First-principles data

Co monomer at a close-packed step on Ir(100) | transition-state theory on RPBE with r2SCAN+rVV10's prefactor (remark: the same calculation in r2SCAN+rVV10 missed its lab check on barriers) | ledge-diffusion hop rate per path along the step bottom at 25 °C: 0.80 s⁻¹ | ledge-diffusion hop rate per path along the step bottom at 100 °C: 320 s⁻¹ | ledge-diffusion hop rate per path along the step bottom at 250 °C: 290000 s⁻¹ | ledge-diffusion hop rate per path along the step bottom at 400 °C: 1.3e+07 s⁻¹
amorphous In-Ga-Zn oxide (In:Ga:Zn = 1:4:1), H atom (of a hydroxyl; nearest O at 0.968 and 2.37 Å; its O has Zn at 1.92 Å (which has 3 O), Zn at 2.06 Å (4 O), Ga at 2.22 Å (6 O)) at an O vacancy holding two H (charge +2; as one H on metal and a hydroxyl; the missing O was bonded to 1 In, 1 Ga and 2 Zn; nearest metals Zn at 1.9 Å, Zn at 2.0 Å, Ga at 2.2 Å, In at 2.4 Å and Ga at 3.5 Å) | r²SCAN (remark: such values missed their lab check, which had only other elements; a learned potential made the glass; the structure isn't a minimum in HSE06) | ²H quadrupole coupling constant C_Q: 0.289 MHz | η (EFG): 0.03
Si(100)-(2×1) surface with all dimers doubly occupied by H (one per dimer atom), one impact of a neutral 50 eV Ar atom, incident at 55° from the normal, on a line that passes 1.07 Å from H 1.4 Å above the top and 1.85 Å from Si at the top, slab at 0 K | RPBE on r2SCAN geometries (remark: not checked against measurements; a longer run might end differently; one trajectory, not a mean) | E(relaxed slab) + E(departed species at rest) − E(initial slab) − E(free projectile): 9.19 eV
amorphous oxide of Ga and Zn in the atomic ratio 2:1, Zn atom (bonded to 4 O; 3.41 Å from the defect) at an O vacancy holding one H (charge +1; as H on metal; the missing O was bonded to 3 Ga; nearest metals Ga at 1.6 Å, Ga at 2.7 Å, Ga at 3.2 Å, Ga at 3.4 Å and Zn at 3.4 Å) | LAK on r2SCAN geometries (remark: such values missed their lab check; a learned potential made the glass) | ⁶⁷Zn quadrupolar coupling constant C_Q: 21.5 MHz
α-GeSe in No. 62, zinc substituting for germanium | HSE (remark: a charge may not be stable) | trap depth E$_{c}$ − E$_{t}$ (0/−2): 0.10 eV
gaseous NbPhCl4, name: tetrachloro(phenyl)niobium | binary-encounter-Bethe (BEB) theory on Hartree-Fock orbitals with an ωB97M-V threshold (remark: not checked against measurements) | total electron-impact ionization cross section at the peak: 27.4 Å² | position of the maximum in the electron ionisation cross-section: 74 eV
the reaction SiF2CH3* → CH3* + SiF2* on Pt(111) | r2SCAN+rVV10//rev-vdW-DF2 (remark: not checked against measurements) | ΔE of reaction with adsorbates at infinite separation: -0.51 eV
4H-SiC, beryllium substituting for silicon next to arsenic substituting for silicon, 4H polytype, charge 0, spin 1/2, on the hexagonal site of Si and the quasi-cubic site of Si, about C1 symmetry, nucleus: C with 3 Si at 1.86 Å, with the most spin | HSE | smallest-magnitude principal value of the ¹³C hyperfine tensor: 17.5 MHz | middle principal component of the carbon-13 HFC tensor (ordered by magnitude): 17.6 MHz | principal ¹³C hyperfine coupling constant of largest magnitude: 174 MHz | core polarisation term of the ¹³C isotropic HFCC: -59.6 MHz
cubic Nb in No. 229, diffusion of niobium-site chromium via niobium vacancies, path: the lowest for long-range travel | r²SCAN (remark: an unconfirmed saddle) | activation energy for migration: 0.84 eV
cubic InAl$_{3}$P$_{4}$ in No. 215, cadmium substituting for indium, an ordered alloy, with the pure elements as reservoirs | r2SCAN with HSE06 band edges (remark: not checked against measurements) | formation energy for E$_{F}$ in the middle of the band gap: 0.83 eV | favored charge state for the Fermi level at the gap center: -1 e
Mo(110)-(2×1)-O (θ = 1/2, 3-fold hollow sites), N atom (in C9H24HfN3; bonded to 2 C and Hf, and to Mo of the surface) of reacted Hf(NEtMe)4 (split into C9H24HfN3 (on Mo and O) and C3H8N (on Mo)), coverage 0.55 per nm² | r2SCAN on r2SCAN+rVV10 geometries (remark: other products may be lower) | Bader charge on N in the ground state: -1.27 e | atoms-in-molecules (AIM) charge on N with the core vacancy present and its charge counted: -1.20 e | gain in QTAIM electron population of the adsorbate due to the core hole (exaggerates the charge transfer): 0.48
gas-phase formation of SiF₃NHN(CH₃)₂ and HF from SiF₄ and (CH₃)₂NNH₂ by protonolysis | ωB97M-V//ωB97X-D3(BJ) | Eckart tunneling correction factor for the highest transition state at 100 °C: 1.4 | Eckart tunneling correction factor for the highest transition state at 200 °C: 1.2 | Eckart tunneling correction factor for the highest transition state at 300 °C: 1.1 | Eckart tunneling correction factor for the highest transition state at 400 °C: 1.1
bare β-Si3N4(0001), surface Si atom (bonded to 3 N, and to F of the adsorbate; 0.3 Å below the adsorbate-free surface's top heavy atom) beside intact adsorbed CHF3, coverage 0.67 per nm² | r2SCAN on r2SCAN+rVV10 geometries (remark: the surface is metastable, as it has a lower form; at best metastable, as a reacted form is lower) | Bader charge on Si in the ground state: 3.06 e | atoms-in-molecules (AIM) charge on Si with the core vacancy present and its charge counted: 3.00 e
gaseous CrO(NEtMe)2, name: bis(ethylmethylamido)oxochromium | ωB97M-V//ωB97X-D3(BJ) (remark: not checked against measurements; spin-contaminated) | first adiabatic ionization energy: 7.08 eV
isolated slab with 6 metal-atom layers built from bulk ferroelectric Pca21 Hf$_{0.5}$Zr$_{0.5}$O$_{2}$ in the (100) orientation, polar axis c, Hf and Zr in alternate planes, 1×2 cell, bare, doped with 2 Sm for Hf and 1 O vacancy per 51 Å² cell, dopants in the middle layers | LDA on r2SCAN+rVV10 geometries (remark: not checked against measurements; the doped film is only metastable; includes a rearrangement of a face; its sign can depend on which middle layer the dopants took) | ΔE$_{vac}$(doped) − ΔE$_{vac}$(undoped), both taken as the originally higher-E$_{vac}$ face minus the originally lower one: -0.42 eV
the reaction Ti(N(CH3)2)3(Cp)* → Ti(cyclo[CCHCHCHCH])(N(CH3)2)3* + H* on Si-terminated C54-TiSi2(111) precovered with 8.8 Cl per nm², 1.82 nm² cell | rev-vdW-DF2 (remark: this method missed its lab check on clean surfaces' barriers; the surface itself rearranges; the layer rearranges into a lower form than its reference; an adsorbed state may be short-lived; counts from the reactant's rearranged layer; the top may be too high, as its layer is in a higher form than the reactant's; may include a further rebuilding of the surface) | E$_{a}$ from the adsorbed reactant: 2.97 eV
the reaction RuO4* → RuO3* + O* on Ru(10-15) precovered with 5.9 Si per nm², 1.35 nm² cell | rev-vdW-DF2 (remark: this method missed its lab check on clean surfaces' barriers; the barrier may be far too high, as the top wasn't joined to the reactant; no saddle, as the path falls straight to the products) | top of the proposed energy profile, referenced to the adsorbed reactant: 0.43 eV | E$_{max}$(proposed path) − E(gas-phase reactant): -6.19 eV
amorphous oxide of In and Zn in the atomic ratio 5:1, O atom (neighbours Zn at 1.95 Å (which has 4 O), In at 2.16 Å (5 O), In at 2.17 Å (6 O), In at 2.47 Å (5 O)), defect-free, quenched sample 5, 1 eV broadening, energy scale calibrated to ZnO's measured peak | r2SCAN with a full core hole (remark: such values missed their lab check; a learned potential made the glass) | E$_{onset}$ (O K-edge, σ = 0.25 Mb): 531.71 eV | intensity-weighted mean energy of the O K-edge absorption (528–548 eV): 538.24 eV | energy of the 1st of 3 peaks in the oxygen K-edge X-ray absorption spectrum: 534.1 eV | O K-edge XAS peak position (peak 2 of 3): 538.5 eV | O K-edge absorption peak energy (3rd of 3 peaks): 546.7 eV
Ga dangling bond (backed by two As and one O) with Ge in place of the Ga near the interface of Al2O3 on Ga-terminated GaAs(001), 0.7 Å into the GaAs from interface 1, the upper cation-terminated (001) face of GaAs against Al2O3 | HSE (remark: one site in one model; this method missed its lab check) | +1/0 CTL relative to the GaAs VBM: 0.04 eV
Na-for-W substitution in amorphous Ru$_{46}$W$_{28}$N$_{26}$, mean over sites | r²SCAN (remark: not checked against measurements; a learned potential made the glass; only 1 site gave a value; sites were chosen for an easy hop of the host's atom) | binding energy of the solute–V_W pair at neighbouring sites (positive = bound): -0.75 eV | migration barrier into a neighboring W vacancy: 0.19 eV | relative activation energy for vacancy hopping vs W (barrier difference less binding): -0.50 eV
cubic In$_{2}$O$_{3}$, arsenic substituting for oxygen | DD-RSH-CAM (remark: the carriers may be the host's own; a charge may not be stable; a further charge may be stable; this method missed its lab check) | max. stable charge state q: 7 e
wurtzite CaO with 2 Zn on Ca sites in a 16-formula-unit supercell, one quasi-random cell, stress-free | DFT-LDA (remark: not checked against measurements; the wurtzite cell's phonons weren't tested) | polymorph energy relative to rock salt: 168.5 meV per formula unit
alpha-Al$_{2}$O$_{3}$, zinc substituting for aluminum next to germanium substituting for aluminum, charge -1, spin 1/2, about C3 symmetry, nucleus: Al with 6 O at 1.83 to 2.00 Å, 3.46 Å from the atom with the most spin, mean of 3 alike | r2SCAN on HSE06 geometries (remark: this charge is never the stable one) | quadrupole coupling constant C$_{Q}$(²⁷Al): 2.16 MHz | N↑ − N↓ in the atom's Voronoi cell: 0.002 electrons
AlN(10$\bar{1}$0) passivated with one OH group on every outermost Al and one H atom on every outermost N, band of the Al-O stretch of OH bonded to Al (mixed with the motion of the slab's own bonds; one mode per cell) at the reacting site after the step O-H* + Hf(NMe2)4 → O-Hf(NMe2)3* + HNMe2, 0.9 nm² cell | GGA-PBEsol (remark: the product may have lower forms) | average length of the stretching bonds: 1.751 Å
amorphous oxide of In and Zn in the atomic ratio 2:1, In atom (bonded to 5 O; to 6 O without the defect; 2.39 Å from the defect) at an O vacancy (charge 0; the missing O was bonded to 3 In and 1 Zn; nearest metals In at 1.2 Å, In at 2.2 Å, In at 2.4 Å, Zn at 2.6 Å and In at 3.6 Å) | r²SCAN (remark: not checked against measurements; a learned potential made the glass; it may ionize in a larger cell; with the core hole its sign may differ) | In 1s binding energy shift without final-state effects, relative to the In average in the defect-free film: 0.18 eV | initial-state indium 1s core-electron binding energy minus that of the same atom without the defect: 0.35 eV
C on O's site with added H near the interface of amorphous Al2O3 on amorphous InGaZn4O7, 6.6 Å into the amorphous InGaZn4O7 from interface 1 | HSE (remark: one site in one model; the passivant doesn't stay bonded at the defect; this method missed its lab check) | Fermi contact term of the C$\bar{1}$3 hyperfine interaction on the highest-spin-density atom, charge state +2: 53.6 MHz
chlorinated m-HfO$_{2}$($\bar{1}$11) with 2.3 terminal Cl per nm² plus 6.9 bridging Cl per nm², surface Hf atom (bonded to 4 O and 3 Cl, and to O of the adsorbate; 1.9 Å below the adsorbate-free surface's top heavy atom) beside intact adsorbed MeOH, coverage 0.76 per nm² | HSE06 ΔSCF on r2SCAN+rVV10 geometries (remark: its lab check passed, but had no case like this; less sure for a transition metal in a compound) | XPS chemical shift of Hf 4f7/2 from the substrate component: 0.38 eV
wurtzite GaN in No. 186, fluorine interstitial next to phosphorus substituting for nitrogen, net spin 1 μB at charge 0 and 0 μB at charge -1 | DD-r2SCAN (remark: one charge is never the lowest (negative U); such values missed their lab check) | PL FWHM (0 K, electron capture, initial charge 0): 0.54 eV | full width at half maximum of the emission band at 0 K for hole capture at charge -1: 0.37 eV
amorphous Ta2O5 with 4.7 OH per nm², C atom (in C9H24N3Zr; bonded to 3 H and C; one of 3 alike) of the adsorbed product of the step O-H* + Zr(NEtMe)4 → O-Zr(NEtMe)3* + HNEtMe, coverage 0.79 per nm² | PBEsol ΔSCF on r2SCAN+rVV10 geometries (remark: its lab check passed, but had no case like this; one small patch, and a learned potential made the glass; the surface is metastable, as it has a lower form; the product may have lower forms) | C 1s core-level binding energy (CLBE, from the surface's pre-adsorption vacuum level, aligned to one measured peak): 289.36 eV
interstitial Mo in amorphous Ta$_{3}$N$_{5}$, charge +6, mean over cells | PBEsol on r2SCAN geometries (remark: not checked against measurements; a learned potential made the glass; a lower path may be missing) | migration barrier over 10 Å from the lowest-energy site: 4.93 eV
tetragonal IrO$_{2}$ in No. 136, manganese interstitial | PBEsol on r2SCAN geometries (remark: not checked against measurements) | solution energy of Mn relative to bulk Mn: 1.75 eV
bare Ge(100), with buckled dimers (p(2×2)), N atom (in NH2; bonded to 2 H, and to Ge of the surface) of the adsorbed product of the step NH3 → NH2* + H* (NH3 dissociates at a bond to H), coverage 0.78 per nm² | HSE06 ΔSCF on r2SCAN+rVV10 geometries (remark: the product may have lower forms) | N 1s core-level binding energy (CLBE, from the surface's pre-adsorption vacuum level, aligned to one measured peak): 402.53 eV